Within r2SCAN with a full core hole, the O atom (of those within 4 Å) whose 1s level changes most at an O vacancy (charge +2) in a-InGaZnO$_{4}$ (cooling rate 3 K/ps) (remark: such values missed their lab check; a learned potential made the glass; some sites aren't minima in HSE06; some sites include a lasting rearrangement of the glass) is found to have an O K-edge XANES centroid energy (max. of 38 sites, range 528–548 eV, broadening 1 eV, calibrated to the expt. ZnO peak) of 539.12 eV, a 1σ spread of the O K-edge absorption centroid over 38 sites of 0.30 eV, a site-averaged O K-edge NEXAFS centroid for the 4 atoms with a first coordination shell of 2 In and 2 Ga (528–548 eV window, 1 eV broadening, calibrated to the experimental peak position of ZnO) of 538.72 eV, a centroid of the O K-edge X-ray absorption spectrum between 528 and 548 eV, broadened by 1 eV, aligned to the experimental peak of ZnO and averaged over the 5 sites where O is coordinated by 2 In, 1 Ga and 1 Zn of 538.38 eV, a centroid of the O K-edge X-ray absorption spectrum between 528 and 548 eV, broadened by 1 eV, aligned to the experimental peak of ZnO and averaged over the 3 sites where O is coordinated by 3 In of 538.04 eV and a centroid of the O K-edge X-ray absorption spectrum between 528 and 548 eV, broadened by 1 eV, aligned to the experimental peak of ZnO and averaged over the 3 sites where O is coordinated by 1 In, 2 Ga and 1 Zn of 538.62 eV.